According to vdW-DF2, LiTbSe2 in R-3m has a largest local spin magnetic moment μ$_{spin}$ of 5.718 μ_B. According to PBEsol+SOC, SnNi$_{2}$Tb$_{2}$(100) in P4/mbm (d$_{slab}$ = 7.2 Å) has a magnetic moment per atom of 2.4 μB per atom. According to GW (G0W0 from PBEsol), HgCsBrI$_{2}$(100) in P2$_{1}$/m (d$_{slab}$ = 7.8 Å) has a theoretical minimum direct energy gap of 5.212 eV. According to r²SCAN, Ta$_{2}$La$_{2}$O$_{5}$Se$_{2}$(101) in I4/mmm (d$_{slab}$ = 12.0 Å) has a surface formation energy of 0.9 J/m2. At the SCAN+rVV10 level, AuPd$_{2}$Zr(100) in I4/mmm (d$_{slab}$ = 6.0 Å) shows a DOS within ~0.2 eV of E$_{F}$ of 0.855 states/eV per atom. At the PBEsol level, a substitutional chlorine impurity at the oxygen site (4-fold site) in PtCuCaO$_{4}$ in Imma (1 out of 16) (remark: doubtful: the moment doesn't fit the electron count, so bands are partly filled on this k-mesh) shows a total magnetization of the cell of 1.371 μ_B and a largest local spin magnetic moment μ$_{spin}$ of 0.389 μ_B. At the PBEsol level, NbPbF$_{6}$(001) in Fm$\bar{3}$m (d$_{slab}$ = 8.8 Å) shows a workfunction of 3.2 eV. According to HSE12s, the (11-20) surface of HfZrCSb in P-3m1 (5.1 Å film) has a theoretical E$_{gap}$ of 0.0 eV. Measurements on CdGeAs2 (I-42d) find a band gap of 0.53 eV (chalcopyrite, 298 K). According to MGGAC, chalcopyrite CdGeAs2 in I-42d has a theoretical largest energy gap near the Fermi level of 1.042 eV and a theoretical energy gap between occupied and unoccupied states of 1.042 eV. According to PBEsol, a neutral vanadium-on-niobium antisite in Pd$_{9}$VNb$_{2}$ in P4/mmm (periodic cell with 24 atoms) has a DOS within ~0.4 eV of E$_{F}$ of 0.860 states/eV per atom, a DOS spin polarization near E$_{F}$ of 63.97 %, a total magnetization of the cell of 6.614 μ_B and a largest local spin magnetic moment μ$_{spin}$ of 1.982 μ_B. At the PET-OMat-S (machine-learned potential) level, the (111) surface of Mn2Rh6B in Fm-3m (8.9 Å film) shows a surface formation energy of 1.8 J/m2. At the r²SCAN level, a substitutional indium impurity at the magnesium site in Pd$_{6}$TaMg in P4/mmm (1 out of 4) shows a unit-cell edge length a of 3.946 Å, a c-axis length of 7.855 Å, an average distance from the dopant site to its 12 nearest neighbors of 2.829 Å and a per-atom volume change ΔV/V$_{0}$ of 0.656 %. At the PBEsol level, Zn$_{2}$IrTi in F$\bar{4}$3m shows a DOS within ~0.2 eV of E$_{F}$ of 0.773 states/eV per atom, a mean Fermi velocity ⟨v$_{F}$⟩ of 3.148 10⁵ m/s, a G$_{H}$ of 33.27 GPa, a VRH Young's modulus of 93.96 GPa, a C$_{11}$ of 184.9 GPa and a C$_{12}$ of 174.0 GPa. At the PBEsol+DMFT level, a neutral As vacancy in CaRhAsF in P4/nmm (32-atom cell) shows a maximum long-time d-shell magnetic moment in the paramagnetic phase of 0.051 μ_B and a maximum instantaneous local moment of a d shell of 1.161 μ_B. According to rev-vdW-DF2, Ta substituting for Zr (14-fold site) in Zr3AlN in Cmcm (1 in 18) has a DOS within ~0.4 eV of E$_{F}$ of 0.621 states/eV per atom. At the LDA level, Sn$_{6}$CuNi(10$\bar{1}$0) in R$\bar{3}$ (d$_{slab}$ = 8.9 Å) (remark: doubtful: the cells may differ in a second way, such as a distortion that only some of them made, so their differences needn't come from the stated change) shows a DOS within ~0.2 eV of E$_{F}$ of 0.467 states/eV per atom.